Calculated properties

C<sub>18</sub>H<sub>18</sub>Cl<sub>2</sub>N<sub>2</sub>O<sub>2</sub> [P-1, triclinic], -3% biaxial strain parallel to (010)
functional: r²SCAN+rVV10
calculated smallest direct gap: 3.050 eV